Simulation summary

| Crystal | Space group | Case | Theory | Remark | Overall reaction energy per atom removed [eV] |
|---|---|---|---|---|---|
| crystalline HfF4 | C2/c | etch reaction HfF4(s) + 4 HBr(g) → HfBr4(g) + 4 HF(g) | ωB97M-V//r²SCAN+rVV10 | only r2SCAN+rVV10 has a lab check's verdict | 3.54 |
| fluorinated α-Al2O3 (0001) surface with an F coverage of 10.2 nm⁻² | - | reaction Al* + 3 F* + 3 SiCl4(g) → Al vacancy + AlCl3(g) + 3 SiFCl3(g) at a top Al atom (originally bonded to 3 F and 3 O), 1.37 nm² supercell with the surface rebuilt | ωB97M-V//r²SCAN+rVV10 | r2SCAN+rVV10 missed its lab check on which materials etch; the starting site has a lower form; the surface has many rebuilt forms, and lower ones may exist | 3.67 |
| a-AlF3 | - | reaction Al* + 3 F* + 3 HNMe2(g) → Al vacancy + Al(NMe2)3(g) + 3 HF(g) at a top Al atom (originally bonded to 5 F), A = 1.39 nm² per surface cell | HSE06-D3(BJ)//r²SCAN+rVV10 | r2SCAN+rVV10 missed its lab check on which materials etch; one site of one small amorphous model | 6.91 |
| a-HfO2 with 6.7 F/nm² | - | reaction Hf* + 4 F* + HBr(g) → Hf vacancy + HfF3Br(g) + HF(g) at a top Hf atom (originally bonded to 5 F and 1 O), A = 1.19 nm² per surface cell | HSE06-D3(BJ)//r²SCAN+rVV10 | r2SCAN+rVV10 missed its lab check on which materials etch; one patch of a glass that a learned potential made; the surface is metastable, as it has a lower form | 4.09 |